DFT results

We ran PET-OMAD-S (machine-learned potential) on Y4Ir7Ge6 (Im-3m) and found that its longitudinal speed of sound in a polycrystal is 4.867 km/s, its transverse speed of sound in a polycrystal is 2.765 km/s and its elastic Debye temperature is 357.3 K.
We ran DFT (r2SCAN) on MoPd7 (I4/mmm) (-1.5% biaxial strain in the (100) plane) and found that its density of states within about 0.2 eV of the Fermi level is 0.836 states/eV per atom, its energy relative to the unstrained cell is 5.407 meV/atom and its mean in-plane stress, positive in tension is -3.967 GPa.
When NaLi2Rh3Te6 (R-3) is calculated with MACE-MPA-0+D3(BJ) (machine-learned potential), the volume is 22 Å³/atom.
When C4H7N3S2 (P21/c) is calculated with r2SCAN+D3(BJ) (remark: doubtful: the cells may differ in a second way, such as a distortion that only some of them made, so their differences needn't come from the stated change), the mean electron effective mass is 0.78 m_e.
We ran DFT (LDA) on Mn4C2PSe (P-6m2) and found that its density of states within about 0.2 eV of the Fermi level is 0.564 states/eV per atom, its spin polarisation near the Fermi level is -9.54 % and its largest spin moment on one atom is 2.695 μB.
We ran hybrid DFT (HSE06) on Hf2CoNiSi4 (Pm) and found that its formation energy is -0.6 eV/atom.
We ran DFT-PBEsol on LiZn2AlSe4 (I-4) and found that its lowest optical phonon at the zone centre (negative if imaginary) is 70.48 cm⁻¹, its mean electronic relative permittivity is 6.193 and its long-wavelength refractive index (mean over directions) is 2.489.
We ran DFT (LDA) on Lu3O (P63/mcm) (on the lattice of Sc3O) and found that its density of states within about 0.2 eV of the Fermi level is 0.816 states/eV per atom.
When Mg2Pd5Ag3Au2 (Cm) (at 2.5 GPa) is calculated with WC, the density of states within about 0.4 eV of the Fermi level is 0.355 states/eV per atom.
When tetragonal perovskite SrRuO3 (I4/mcm) is calculated with DFT (LDA), the net magnetic moment is 0.3 μB/atom. Measurements on SrRuO3 (GdFeO3-type orthorhombic perovskite, Pnma) find a saturation moment per atom of 0.32 μB (approximate).
When MgTaRuCu (P4222) is calculated with PET-OMAD-S (machine-learned potential), the volume is 15 Å³/atom.
When orthorhombic CaVO3 (Pnma) (at 4 GPa) is calculated with DFT (r2SCAN), the longest distance from Ca to its first shell of neighbours is 2.601 Å and the change in volume is -1.915 %.
When chalcopyrite CdGeAs2 (+0.75% biaxial strain in the (110) plane) is calculated with DFT-PBEsol, the volume is 25 Å³/atom.
We ran hybrid DFT (HSE06) on GeBi2Te4 (I-4m2) (remark: doubtful: it includes the strain energy of another functional's geometry) and found that its formation energy is -0.1 eV/atom. As measured, GeBi2Te4 (R-3m) has a formation enthalpy of -149.8 kJ/mol (298 K, EMF).
We ran DFT-PBEsol on Ta3Nb5N8 (P-6m2) (P-6m2 order with 6% unlike pairs) and found that its volume is 11 Å³/atom.
We ran DFT-PBEsol on MnFeCo2Ni (Fmm2) (-1.2% biaxial strain in the (001) plane) and found that its net magnetic moment is 1.4 μB/atom.